[r²SCAN] rhombohedral Ta3Nb3Sn2 (R32, No. 155): shear modulus = 24 GPa, Young's modulus E = 68 GPa
[r²SCAN] trigonal Be3AlTi4N7 (P3m1, No. 156): shear modulus = 175 GPa, Young's modulus E = 427 GPa
[GGA-PBEsol] cubic CaAg5 (F-43m, No. 216): shear modulus = 28 GPa, Young's modulus E = 75 GPa
[r²SCAN+rVV10] trigonal Cu2Mg5Cd3I18 (P321, No. 150): shear modulus = 10 GPa, Young's modulus E = 26 GPa
[r²SCAN+rVV10] NF3 (P63mc): shear modulus = 4 GPa, Young's modulus E = 10 GPa
[r²SCAN] monoclinic K2HgZn2SiTe6 (C2/c, No. 15): shear modulus = 9 GPa, Young's modulus E = 24 GPa
[r²SCAN] monoclinic NaSr2LuSi2O8 (P2_1/c, No. 14): shear modulus = 52.7 GPa, Young's modulus E = 133 GPa
[r²SCAN+rVV10] rhombohedral In6Te5 (R-3m, No. 166): shear modulus = 13 GPa, Young's modulus E = 34 GPa
[r²SCAN+rVV10] orthorhombic KBeP (Pnma, No. 62): shear modulus = 17 GPa, Young's modulus E = 43 GPa
[r²SCAN] monoclinic AgScO2 (P2/c, No. 13): shear modulus = 50 GPa, Young's modulus E = 133 GPa
[DFT-LDA] cubic YCuZn12 (Fm-3c, No. 226): shear modulus = 60 GPa, Young's modulus E = 153 GPa
[r²SCAN+rVV10] orthorhombic TcBr3 (Pmmn, No. 59): shear modulus = 9 GPa, Young's modulus E = 23 GPa
[r²SCAN] rhombohedral Y2AsN (R-3m, No. 166): shear modulus = 65 GPa, Young's modulus E = 164 GPa
[r²SCAN+rVV10] orthorhombic GaAlSi2As2 (Pmn2_1, No. 31): shear modulus = 52 GPa, Young's modulus E = 130 GPa
[r²SCAN] tetragonal CdZnBr4 (I4_1cd, No. 110): shear modulus = 4 GPa, Young's modulus E = 11 GPa
[r²SCAN] orthorhombic LiY2Mg2AlB12 (Pmc2_1, No. 26): shear modulus = 153 GPa, Young's modulus E = 351 GPa
[r²SCAN+U] orthorhombic GdFeO3 (Pnma, No. 62): shear modulus = 88 GPa, Young's modulus E = 228 GPa
[DFT-LDA] rhombohedral LiO2 (R-3m, No. 166): shear modulus = 42 GPa, Young's modulus E = 104 GPa
[GGA-PBEsol] orthorhombic HfSnO4 (Cmmm, No. 65): shear modulus = 96 GPa, Young's modulus E = 248 GPa
[r²SCAN] tetragonal ScSnTe (P4/nmm, No. 129): shear modulus = 35 GPa, Young's modulus E = 88 GPa
[r²SCAN+U] orthorhombic FePt2TaO8 (Immm, No. 71): shear modulus = 92 GPa, Young's modulus E = 246 GPa
[r²SCAN] trigonal HfTa10Nb3C7 (P3, No. 143): shear modulus = 145 GPa, Young's modulus E = 365 GPa
[r²SCAN] orthorhombic PbTiTeO6 (Pna2_1, No. 33): shear modulus = 76 GPa, Young's modulus E = 192 GPa
[r²SCAN+U] CaCuO2 (Cmcm): shear modulus = 57 GPa, Young's modulus E = 149 GPa
[r²SCAN] rhombohedral Ca3NdTbTe3Se2 (R3m, No. 160): shear modulus = 29 GPa, Young's modulus E = 74 GPa
[r²SCAN+U] monoclinic Sr2AgCuO4 (C2/m, No. 12): shear modulus = 39 GPa, Young's modulus E = 103 GPa
[r²SCAN] tetragonal Zn5GeAs2S4 (P-4m2, No. 115): shear modulus = 38 GPa, Young's modulus E = 98 GPa
[r²SCAN+rVV10] ZnBe2Se3 (Cc): shear modulus = 46 GPa, Young's modulus E = 114 GPa
[r²SCAN] tetragonal Fe3Co3Rh2 (P4/mmm, No. 123): shear modulus = 98 GPa, Young's modulus E = 254 GPa
[r²SCAN] Ti4NbN4 (Cm): shear modulus = 143 GPa, Young's modulus E = 360 GPa
[r²SCAN+U] monoclinic Mo2P2O11 (Cm, No. 8): shear modulus = 35 GPa, Young's modulus E = 91 GPa
[r²SCAN] orthorhombic GeS (Pnma, No. 62): shear modulus = 19 GPa, Young's modulus E = 44 GPa